Computed values

Ba2ZrTiO6 (P4/mmm), +3% biaxial strain in the (100) plane by rigid-ion Morse (force field) → energy relative to the unstrained cell 24.88 meV/atom, mean in-plane stress, positive in tension 9.181 GPa
GeSiSn (P-3m1, No. 164), -1.5% strain applied along the [11-20] axis by GFN1-xTB (tight binding) → energy relative to the unstrained cell 1.411 meV/atom, uniaxial stress, positive in tension -1.118 GPa
Sn2Si3Ge5 (Imm2), -1.5% uniaxial strain along [010] by vdW-DF-cx → energy relative to the unstrained cell 1.996 meV/atom, uniaxial stress, positive in tension -1.750 GPa
Ta3Mo3ZnGe (R3), +0.8% uniaxial strain along [0001] by PET-OMAD-S (machine-learned potential) → energy relative to the unstrained cell 0.627 meV/atom, uniaxial stress, positive in tension 1.631 GPa
BaSrZrTiO6 (Pmmm), -2.4% uniaxial strain along [010] by rigid-ion Morse (force field) → energy relative to the unstrained cell 6.496 meV/atom, uniaxial stress, positive in tension -6.500 GPa
FeNi (R-3m, No. 166), ε_biax = +1.5% in the (0001) plane, all other strains zero by DFT (PBEsol) (remark: doubtful) → energy relative to the unstrained cell 6.732 meV/atom
In4Ga4SSe7 (P3m1), -1.5% biaxial strain in the (0001) plane by SevenNet-l3i5+D3(BJ) (machine-learned potential) → energy relative to the unstrained cell 3.393 meV/atom, mean in-plane stress, positive in tension -1.364 GPa
C3Si5 (Cm, No. 8), under +1.5% shear between [001] and [010] by MEAM (force field) → energy relative to the unstrained cell 0.809 meV/atom, shear stress 1.368 GPa
CuLa4LiO8 (Cmmm, No. 65), +1.6% strain applied along the [100] axis by PET-MAD-S 1.6 (machine-learned potential) → energy relative to the unstrained cell 1.688 meV/atom, uniaxial stress, positive in tension 2.609 GPa
RbC8 (P6/mmm), -2% uniaxial strain along [0001] by SevenNet-l3i5 (machine-learned potential) → energy relative to the unstrained cell 0.577 meV/atom, uniaxial stress, positive in tension -0.656 GPa
cubic perovskite BaO3Ti, +2% strain applied along the [111] axis by rigid-ion Morse (force field) → energy relative to the unstrained cell 4.817 meV/atom, uniaxial stress, positive in tension 5.989 GPa
S2SeSn4Te (Pm, No. 6), ε_biax = -1.5% in the (001) plane, all other strains zero by DFT-LDA → energy relative to the unstrained cell 3.744 meV/atom, mean in-plane stress, positive in tension -1.606 GPa
thortveitite-type In2O7Si2, (001) plane strained biaxially by +1% by DFT (PBEsol) → energy relative to the unstrained cell 1.435 meV/atom, mean in-plane stress, positive in tension 2.021 GPa
MoSe8W3 (Imm2, No. 44), (010) plane strained biaxially by +1.6% by PBE+D3(BJ) → energy relative to the unstrained cell 6.848 meV/atom, mean in-plane stress, positive in tension 3.461 GPa
AgScSe2 (I41/amd, No. 141), +2% strain applied along the [110] axis by MACE-MPA-0 (machine-learned potential) → energy relative to the unstrained cell 1.373 meV/atom, uniaxial stress, positive in tension 0.976 GPa
tistarite (O3Ti2), +1% strain applied along the [11-20] axis by PET-OMat-S (machine-learned potential) → energy relative to the unstrained cell 0.595 meV/atom, uniaxial stress, positive in tension 1.771 GPa
Co3Rh (Cmmm, No. 65), under +1.5% shear between [001] and [010] by MACE-MPA-0 (machine-learned potential) → energy relative to the unstrained cell 1.173 meV/atom, shear stress 2.085 GPa
AlIn2P2Sb (Imm2, No. 44), (001) plane strained biaxially by -1% by WC → energy relative to the unstrained cell 1.446 meV/atom, mean in-plane stress, positive in tension -0.879 GPa
γ-AlTi (P4/mmm, No. 123), (100) plane strained biaxially by -1.2% by MACE-MPA-0 (machine-learned potential) → energy relative to the unstrained cell 3.746 meV/atom, mean in-plane stress, positive in tension -3.133 GPa
Ge3O8Si (Immm, No. 71), -1.2% strain applied along the [100] axis by PET-OMat-S+D3(BJ) (machine-learned potential) → energy relative to the unstrained cell 1.857 meV/atom, uniaxial stress, positive in tension -5.449 GPa
spinel MgGa2O4 (Fd-3m), -2% biaxial strain in the (001) plane by DFT (PBE) → energy relative to the unstrained cell 5.311 meV/atom, mean in-plane stress, positive in tension -3.991 GPa
tetragonal InLiO2, ε_biax = +3% in the (001) plane, all other strains zero by DFT (PBEsol) → energy relative to the unstrained cell 17.20 meV/atom, mean in-plane stress, positive in tension 8.144 GPa
Cd3HgTe4 (P-43m, No. 215), ε_biax = +2% in the (001) plane, all other strains zero by BLYP → energy relative to the unstrained cell 6.205 meV/atom, mean in-plane stress, positive in tension 1.156 GPa
AlAs4GaIn2 (P-42m, No. 111), ε = +1.6% along [001], all other strain components zero by SevenNet-l3i5 (machine-learned potential) → energy relative to the unstrained cell 1.774 meV/atom, uniaxial stress, positive in tension 1.326 GPa